{"compound": "α-quartz silicon dioxide", "system": "Nb_Si center, charge 0, spin 1/2, about C2 symmetry, nucleus: Nb with 4 O at 1.89 to 1.90 Å, part of the defect and with the most spin", "method": "r2SCAN on HSE06 geometries", "remark": "transition-metal guests' couplings missed their lab check; much of the isotropic part may be the PAW potential's error; the PAW potential put a test molecule's isotropic part far off; the orbital term is left out, and may be large; in a test radical the isotropic part was over 25% off the all-electron value", "⁹³Nb Fermi contact hyperfine coupling a_iso [MHz]": 274}
{"compound": "silicon", "system": "Nb_Si center, charge -1, spin 1, about Td symmetry, nucleus: Nb with 4 Si at 2.50 Å, part of the defect and with the most spin", "method": "r2SCAN on HSE06 geometries", "remark": "transition-metal guests' couplings missed their lab check; much of the isotropic part may be the PAW potential's error; the PAW potential put a test molecule's isotropic part far off; the orbital term is left out, and may be large; in a test radical the isotropic part was over 25% off the all-electron value", "⁹³Nb Fermi contact hyperfine coupling a_iso [MHz]": 1.90}
{"compound": "monoclinic hafnia", "space_group": "P2_1/c", "system": "Nb_Hf center, charge -1, spin 1, about C1 symmetry, nucleus: Nb with 7 O at 2.11 to 2.28 Å, part of the defect and with the most spin", "method": "PBEsol on HSE06 geometries", "remark": "transition-metal guests' couplings missed their lab check; much of the isotropic part may be the PAW potential's error; the PAW potential put a test molecule's isotropic part far off; the orbital term is left out, and may be large", "⁹³Nb Fermi contact hyperfine coupling a_iso [MHz]": -136}